Computed values

amorphous In-Zn oxide (In:Zn = 1:3), In atom (with a share of the trapped electrons; neighbours O at 2.12, 2.14, 2.27 and 2.38 Å; nearest metal Zn at 2.61 Å; 5.52 Å from the defect) at interstitial H (charge -1; as a hydroxyl; nearest metals In at 2.3 Å, Zn at 2.4 Å, Zn at 2.6 Å, In at 2.7 Å and Zn at 2.7 Å) by r2SCAN meta-GGA (remark: a learned potential made the glass; it may ionize in a larger cell; metals trap two of the electrons, and in HSE06 such forms are almost never as stable as charge +1) → sphere-projected s population difference for the same atom (defective minus defect-free) 0.16
a-InGaZnO4 (low density, 5.24 g/cc), In atom (with a share of the trapped electrons; neighbours O at 2.13, 2.19, 2.21 and 2.29 Å; nearest metal In at 2.81 Å; 1.84 Å from the defect) at an O vacancy (charge 0; the missing O was bonded to 2 In and 1 Ga; nearest metals In at 1.7 Å, In at 1.8 Å, Ga at 2.2 Å, Ga at 2.9 Å and In at 3.4 Å) by r2SCAN meta-GGA (remark: a learned potential made the glass) → sphere-projected s population difference for the same atom (defective minus defect-free) 0.14
amorphous indium-zinc oxide (1:5 In:Zn), In atom (with a share of the trapped electrons; neighbours O at 2.08, 2.13 and 2.18 Å; nearest metal In at 2.98 Å; 1.76 Å from the defect) at an O vacancy (charge 0; the missing O was bonded to 3 In; nearest metals In at 1.8 Å, In at 1.9 Å, In at 2.3 Å, Zn at 3.1 Å and Zn at 3.2 Å) by r2SCAN meta-GGA (remark: a learned potential made the glass) → sphere-projected s population difference for the same atom (defective minus defect-free) 0.10
non-crystalline In–Ga–Zn oxide with [In]:[Ga]:[Zn] = 2:1:1, In atom (with a share of the trapped electrons; neighbours O at 2.12, 2.12, 2.13 and 2.58 Å; nearest metal In at 2.73 Å; 4.97 Å from the defect) at interstitial H (charge -1; as a hydroxyl; nearest metals In at 2.7 Å, In at 2.8 Å, In at 2.9 Å, Ga at 2.9 Å and Ga at 2.9 Å) by r2SCAN meta-GGA (remark: a learned potential made the glass; metals trap two of the electrons, and in HSE06 such forms are almost never as stable as charge +1; includes a lasting rearrangement of the glass) → sphere-projected s population difference for the same atom (defective minus defect-free) 0.10
non-crystalline In–Ga–Zn oxide with [In]:[Ga]:[Zn] = 4:2:3, In atom (with a share of the trapped electrons; neighbours O at 2.09, 2.19, 2.26 and 2.32 Å; nearest metal Ga at 2.65 Å; 1.73 Å from the defect) at an O vacancy (charge 0; the missing O was bonded to 1 In and 2 Ga; nearest metals Ga at 1.5 Å, In at 1.7 Å, Ga at 2.9 Å, In at 3.0 Å and Zn at 3.2 Å) by r2SCAN meta-GGA (remark: a learned potential made the glass) → sphere-projected s population difference for the same atom (defective minus defect-free) 0.12
non-crystalline In–Ga–Zn oxide with [In]:[Ga]:[Zn] = 1:3:6, Zn atom (with a share of the trapped electrons; neighbours O at 1.98, 2.04 and 2.08 Å; nearest metal Zn at 2.71 Å; 1.64 Å from the defect) at an O vacancy (charge 0; the missing O was bonded to 1 In and 2 Zn; nearest metals Zn at 1.6 Å, Zn at 1.7 Å, In at 1.9 Å, Zn at 3.0 Å and Zn at 3.0 Å) by r2SCAN meta-GGA (remark: a learned potential made the glass) → sphere-projected s population difference for the same atom (defective minus defect-free) 0.05
non-crystalline In–Ga–Zn oxide with [In]:[Ga]:[Zn] = 1:2:1, Ga atom (with a share of the trapped electrons; neighbours O at 1.86, 1.99, 2.03 and 2.07 Å; nearest metal Ga at 2.61 Å; 1.84 Å from the defect) at an O vacancy (charge 0; the missing O was bonded to 3 Ga; nearest metals Ga at 1.6 Å, Ga at 1.8 Å, Ga at 2.4 Å, Zn at 2.7 Å and Ga at 3.5 Å) by r2SCAN meta-GGA (remark: a learned potential made the glass) → sphere-projected s population difference for the same atom (defective minus defect-free) 0.05
amorphous In-Ga-Zn oxide (In:Ga:Zn = 2:3:1), In atom (with a share of the trapped electrons; neighbours O at 2.14, 2.18, 2.26 and 2.56 Å; nearest metal Ga at 2.63 Å; 1.39 Å from the defect) at an O vacancy (charge 0; the missing O was bonded to 1 In and 2 Ga; nearest metals In at 1.4 Å, Ga at 2.0 Å, Ga at 2.5 Å, Zn at 3.5 Å and Ga at 3.5 Å) by r2SCAN meta-GGA (remark: a learned potential made the glass) → sphere-projected s population difference for the same atom (defective minus defect-free) 0.20
amorphous In-Ga-Zn oxide (In:Ga:Zn = 3:1:1), Ga atom (with a share of the trapped electrons; neighbours O at 1.85, 1.85, 1.89 and 1.91 Å; nearest metal In at 2.95 Å; 2.2 Å from the defect) at an O vacancy (charge 0; the missing O was bonded to 3 In and 1 Ga; nearest metals In at 2.1 Å, In at 2.1 Å, Ga at 2.2 Å, In at 2.4 Å and In at 2.6 Å) by r2SCAN meta-GGA (remark: a learned potential made the glass; it may ionize in a larger cell) → sphere-projected s population difference for the same atom (defective minus defect-free) 0.04
amorphous gallium-zinc oxide (1:5 Ga:Zn), Zn atom (with a share of the trapped electrons; neighbours O at 1.89, 2.00 and 2.20 Å; nearest metal Ga at 2.35 Å; 4.73 Å from the defect) at interstitial H (charge -1; as a hydroxyl; nearest metals Zn at 2.4 Å, Zn at 2.4 Å, Zn at 2.4 Å, Ga at 2.9 Å and Zn at 2.9 Å) by r2SCAN meta-GGA (remark: a learned potential made the glass; metals trap two of the electrons, and in HSE06 such forms are almost never as stable as charge +1) → sphere-projected s population difference for the same atom (defective minus defect-free) 0.08
amorphous In-Ga-Zn oxide (In:Ga:Zn = 5:1:6), In atom (with a share of the trapped electrons; neighbours O at 2.07, 2.13, 2.18 and 2.28 Å; nearest metal Ga at 2.70 Å; 1.83 Å from the defect) at an O vacancy (charge 0; the missing O was bonded to 2 In, 1 Ga and 1 Zn; nearest metals Ga at 1.6 Å, In at 1.8 Å, Zn at 2.3 Å, In at 2.7 Å and In at 3.5 Å) by r2SCAN meta-GGA (remark: a learned potential made the glass) → sphere-projected s population difference for the same atom (defective minus defect-free) 0.07
amorphous Ga2O3, Ga atom (with a share of the trapped electrons; neighbours O at 1.95, 1.95, 2.04 and 2.05 Å; nearest metal Ga at 2.42 Å; 2.61 Å from the defect) at interstitial H (charge -1; as a hydroxyl; nearest metals Ga at 2.6 Å, Ga at 2.6 Å, Ga at 2.8 Å, Ga at 2.9 Å and Ga at 3.1 Å) by r2SCAN meta-GGA (remark: a learned potential made the glass; metals trap two of the electrons, and in HSE06 such forms are almost never as stable as charge +1; includes a lasting rearrangement of the glass) → sphere-projected s population difference for the same atom (defective minus defect-free) 0.10
amorphous gallium-zinc oxide (5:1 Ga:Zn), Ga atom (with a share of the trapped electrons; neighbours O at 1.91, 1.91 and 1.92 Å; nearest metal Ga at 2.48 Å; 2.0 Å from the defect) at an O vacancy holding one H (charge -1; as H on metal; the missing O was bonded to 3 Ga; nearest metals Ga at 1.3 Å, Ga at 2.0 Å, Ga at 2.4 Å, Ga at 3.0 Å and Ga at 3.5 Å) by r2SCAN meta-GGA (remark: a learned potential made the glass; metals trap two of the electrons, and in HSE06 such forms are almost never as stable as charge +1) → sphere-projected s population difference for the same atom (defective minus defect-free) 0.13
non-crystalline In–Ga–Zn oxide with [In]:[Ga]:[Zn] = 3:2:1, In atom (with a share of the trapped electrons; neighbours O at 2.13, 2.17 and 2.18 Å; nearest metal In at 2.87 Å; 2.81 Å from the defect) at interstitial H (charge -1; as a hydroxyl; nearest metals Zn at 2.5 Å, Ga at 2.5 Å, In at 2.7 Å, In at 2.8 Å and Ga at 3.0 Å) by r2SCAN meta-GGA (remark: a learned potential made the glass; metals trap two of the electrons, and in HSE06 such forms are almost never as stable as charge +1) → sphere-projected s population difference for the same atom (defective minus defect-free) 0.18
amorphous In2O3, In atom (with a share of the trapped electrons; neighbours O at 2.09, 2.14, 2.14 and 2.28 Å; nearest metal In at 3.08 Å; 1.81 Å from the defect) at an O vacancy holding one H (charge -1; as H on metal; the missing O was bonded to 3 In; nearest metals In at 1.8 Å, In at 1.9 Å, In at 2.2 Å, In at 3.5 Å and In at 3.5 Å) by r2SCAN meta-GGA (remark: a learned potential made the glass; it may ionize in a larger cell; metals trap two of the electrons, and in HSE06 such forms are almost never as stable as charge +1) → sphere-projected s population difference for the same atom (defective minus defect-free) 0.05
amorphous indium-zinc oxide (2:1 In:Zn), In atom (with a share of the trapped electrons; neighbours O at 2.21, 2.21, 2.26, 2.30 and 2.37 Å; nearest metal In at 3.22 Å; 1.79 Å from the defect) at an O vacancy (charge 0; the missing O was bonded to 3 In; nearest metals In at 1.7 Å, In at 1.8 Å, In at 2.8 Å, In at 3.3 Å and In at 3.7 Å) by r2SCAN meta-GGA (remark: a learned potential made the glass) → sphere-projected s population difference for the same atom (defective minus defect-free) 0.08